Computed values

r²SCAN gives tetragonal La2Ni4GaSi3 (P-4m2) a net magnetic moment of 0.00 μB/atom.

DD-r2SCANH with spin-orbit coupling gives tetragonal CdBeTe2 (I-42d) an excess of the least direct gap over the band gap by DD-r2SCANH of 0.03 eV.

derived from HSE06, and from the study of doping limits (r2SCAN, against HSE06's band edges) gives kesterite Ag2ZnGeS4 (I-4) a span between the two doping limits of 1.39 eV.

r²SCAN predicts that tetragonal Tl2ZnGeTe4 (I-42m) has an electronic permittivity by r2SCAN of 11.59.

r2SCAN+rVV10 predicts that Hf3Al (P63/mmc) has a formation energy of -0.24 eV/atom.

r²SCAN predicts that tetragonal TmPd15In4 (P4/mmm) has a density of 11.43 g/cm³, an energy above competing phases of 24 meV/atom and a states at Fermi level of 0.71 per eV per atom.

r²SCAN gives the (101) surface of BaSrBi3 (Pnna) (remark: on (101), N next to Ba and Sr, H to Bi and Sr) a barrier to splitting gaseous NH3 in r2SCAN of 0.52 eV, a barrier to splitting adsorbed NH3 in r2SCAN of 1.34 eV and a transition-state energy for splitting NH3 in r2SCAN of 0.517 eV.

HSE06 with independent particles gives monoclinic Ag2PdPt3S8 (P2/m) (wavelength: 589) an absorption coefficient at 589 nm on HSE06's bands of 29.18 per μm and an electronic permittivity by independent particles on HSE06's bands of 12.77.

r2SCAN+rVV10 predicts that SbSe2 (C2/m) has a density of 5.62 g/cm³, an energy above competing phases of -2 meV/atom and a cohesive energy of 2.96 eV/atom.

r²SCAN gives monoclinic LiAlCl4 (P21/c) a density of 1.97 g/cm³, an energy above competing phases of -27 meV/atom and a cohesive energy of 3.63 eV/atom.

r²SCAN gives the (001) face of tetragonal Ti5Zn2Al (P4/mmm) a surface energy of 1.80 J/m2.

r²SCAN predicts that the (001) face of tetragonal HoCoC (P42/mmc) has a work function of 4.68 eV.

r²SCAN gives Sc2Ni2Cu (Immm) a theoretical band gap of 0.00 eV.

r2SCAN+rVV10 predicts that FeNbSe3 (P-31c) has a largest atomic moment of 3.31 μB, a magnetisation of 0.07 T, a size of the spin polarisation at Fermi level of 13 % and a lead of parallel spins over the best other order of -82 meV per magnetic atom.

r²SCAN gives rhombohedral Dy2Fe17C3 (R-3m) a bulk modulus of 154 GPa.

r2SCAN+rVV10 predicts that triclinic Na24Er7SbBr48 (P-1) (remark: 4f moments left out) has a net magnetic moment of 0.00 μB/atom.